Computed values

formula & space group & system & method & remark & substitution energy E$_{sub}$ [eV] \\
\hline
InSe & No. 59 & lead replacing indium (6-fold site), substituted fraction x = 1/12 & r²SCAN+rVV10 & - & 0.1 \\
AlIn$_7$P$_2$Sb$_6$ & No. 6 & tin replacing phosphorus (next to 4 In), substituted fraction x = 1/4 & MS0 & doubtful: it includes the strain energy of another functional's geometry & 0.6 \\
RhSrPF & No. 129 & iridium replacing rhodium, substituted fraction x = 1/8 & r2SCAN & doubtful & 0.3 \\
AuPdTi$_6$ & No. 200 & lithium replacing palladium, substituted fraction x = 1/4 & PBEsol & - & 2.8 \\
Cu$_3$Sr$_2$O$_5$ & No. 65 & rubidium replacing strontium, substituted fraction x = 1/8 & HSE06 & doubtful: it includes the strain energy of another functional's geometry & 4.1 \\
Al$_3$Cu$_2$RhHf$_3$ & No. 157 & silver replacing rhodium, substituted fraction x = 1/6 & HSE06 & - & 2.4 \\
Pt3Ag5 & P4/mmm & Mg substituting for Ag (site 2 of 3), 1 in 20 & mBEEF & doubtful: it includes the strain energy of another functional's geometry & -1.6 \\
Sn$_3$NbS$_7$Se & No. 156 & gallium replacing tin (site 3 of 3), substituted fraction x = 1/9 & r²SCAN+D3(BJ) & - & 0.7 \\
Sc3Cu2Ga3 & Cmcm & Lu substituting for Sc (next to 4 Cu, 7 Ga and 4 Sc), 1 in 18 & PBEsol & - & 0.1 \\
PdYMg$_2$ & No. 63 & copper replacing palladium, substituted fraction x = 1/6 & r2SCAN & - & 1.4 \\
Al$_2$ScSi & No. 123 & germanium replacing aluminum, substituted fraction x = 1/16 & HSE06 & - & 0.2 \\
K$_3$H$_2$GeNO$_3$ & No. 2 & silicon replacing germanium, substituted fraction x = 1/4 & HSE06 & - & -3.4 \\